HSE06 on r2SCAN geometries run on amorphous InGaZnO4, Zn atom (neighbours O at 2.07, 2.08, 2.10 and 2.15 Å; H at 1.65 Å; nearest metal Zn at 2.74 Å; 1.65 Å from the defect) at an O vacancy holding one H (charge 0; as H on metal; the missing O was bonded to 1 In and 3 Zn; nearest metals In at 1.6 Å, Zn at 2.2 Å, Zn at 2.3 Å, Zn at 3.0 Å and In at 3.2 Å) (remark: a learned potential made the glass; it may ionize in a larger cell; this form is never the stable one in HSE06) finished: s-orbital spin population in the atom's PAW sphere = 0.049 electrons, p component of the local spin magnetization in the PAW sphere = 0.033 electrons, d-projected spin population within the atomic PAW sphere = 0.007 electrons